Computed values

formula & symmetry & system & theory & remark & ¹⁴N isotropic hyperfine coupling constant [MHz] & dipolar hyperfine coupling T of ¹⁴N (A∥ = A$_{iso}$ + 2T) [MHz] \\
\hline
h-BN & P63/mmc & N on B's site next to a vacancy of B, at the measured lattice, charge 0, spin 1/2, about Cs symmetry, nucleus: N with 3 B at 1.44 to 1.49 Å, 2.46 Å from the atom with the most spin & r2SCAN on HSE06 geometries & in a test radical the isotropic part was over 25% off the all-electron value & 10.2 & 1.57 \\